Calculated properties

| Formula | Space group | Case | Theory | Remark | Result |
|---|---|---|---|---|---|
| cubic MgO | Fm-3m | iron at the magnesium position, total magnetic moment 4 μB for q = 0 and 3 μB for q = -1 | HSE06 | such values missed their lab check | Franck–Condon relaxation energy in charge state 0 after a vertical transition from charge state -1 1.25 eV; Huang–Rhys factor in charge state 0, starting from the geometry of charge state -1 16; accepting-mode phonon energy ħΩ for charge state 0, along the 0/-1 configuration coordinate 71 meV; Franck–Condon relaxation energy in charge state -1 after a vertical transition from charge state 0 1.23 eV; Huang–Rhys factor in charge state -1, starting from the geometry of charge state 0 16; accepting-mode phonon energy ħΩ for charge state -1, along the 0/-1 configuration coordinate 69 meV |
| gaseous RuO3F2 | - | name: difluorotrioxoruthenium | G0W0@ωB97X-D3(BJ)//ωB97X-D3(BJ) | not checked against measurements; spin-contaminated | ionisation energy of occupied level 13, counted from the highest, degenerate levels grouped 31.9 eV; ionisation energy of occupied level 14, counted from the highest, degenerate levels grouped 35.8 eV |
| CF2 adsorbed on a fluorinated hexagonal La2O3(0001) surface carrying 15.0 F atoms per nm² | - | coverage 0.83 × 10¹⁴ cm⁻², molecular state | RPBE-D3//r2SCAN+rVV10 | not checked against measurements; one of several forms of this termination; the surface is metastable, as it has a lower form | E_ads (negative for stable adsorption) -0.32 eV |
| monoclinic HfO2 | - | defect pair of titanium at the hafnium position and magnesium at the hafnium position, total magnetic moment 0 μB for q = -2 and 1 μB for q = -3 | DD-r2SCAN | the pair isn't bound at some charges | mass-weighted displacement ΔQ between charge states -2 and -3 1.62 amu^½ Å; largest atomic displacement between the -2 and -3 charge states 0.12 angstrom |